Compound	Space group	Method	Electron-phonon coupling λ
Ca6Pd2Ag	P-31m	linear response in r²SCAN	0.244
AsLa$_{2}$Pt$_{8}$	Amm2, no. 38	linear response in PBEsol	0.27